First-principles data

Crystal	Case	Theory	Remark	Electron affinity (EA) based on the bulk conduction band edge, averaged over the top and bottom surfaces [eV]
isolated slab with 4 metal-atom layers built from bulk P21/c HfO2 in the (001) orientation	each face losing 2 O per 26 Å² and gaining 2 F for every O lost	HSE06 on r²SCAN+rVV10 geometries	not checked against measurements; the k-mesh can miss a band edge	4.70